Q: What does HSE06 give for a trivalent silicon center bonded to one Si and two O atoms near the interface in SiO2-covered Si0.75Ge0.25(110) strained to match Si (1.4 Å into the amorphous SiO2 from interface 1, total charge 0, reaction: Si-H + H′2 → Si-H′ + HH′) (remark: one path at one site in one model; this method missed its lab check)?
A: The E(initial) w.r.t. isolated passivated site (q = 0) + gas-phase H2 is 0.52 eV, the E(TS) w.r.t. isolated passivated site (q = 0) + gas-phase H2 is 2.50 eV and the product-state energy referenced to the isolated neutral passivated defect and gaseous H2 is 0.09 eV.

Q: What does r2SCAN give for an O dangling bond (backed by one Si) near the interface of SiO2 on Si(001) (3.8 Å into the amorphous SiO2 from interface 1, total charge 0, reaction: O-H + H′2 → O-H′ + HH′) (remark: one path at one site in one model; the reactants have a lower arrangement; the same calculation in HSE06 missed its lab check)?
A: The E(initial) w.r.t. isolated passivated site (q = 0) + gas-phase H2 is 0.08 eV.

Task: estimate the HSE06 result for an Si2=N• dangling bond near the Si3N4/polar GaN interfaces (2.4 Å into the amorphous Si3N4 from interface 2, the N face, (000-1), of GaN against Si3N4, total charge 0, reaction: N-H + H′2 → N-H′ + HH′) (remark: one path at one site in one model; an end point may not be fully relaxed; the path dips below its start; not checked against measurements).
Answer: E(initial) w.r.t. isolated passivated site (q = 0) + gas-phase H2 0.43 eV

Task: estimate the r2SCAN+rVV10 result for a Si dangling bond (backed by three Si, a centre of the Pb family) near the interface of Si2N2O/Si(001) (0.8 Å into the Si from interface 1, total charge 0, reaction: Si-H + H′2 → Si-H′ + HH′) (remark: one path at one site in one model; the same calculation in HSE06 missed its lab check).
Answer: E(initial) w.r.t. isolated passivated site (q = 0) + gas-phase H2 0.46 eV, E(TS) w.r.t. isolated passivated site (q = 0) + gas-phase H2 2.83 eV and product-state energy referenced to the isolated neutral passivated defect and gaseous H2 0.36 eV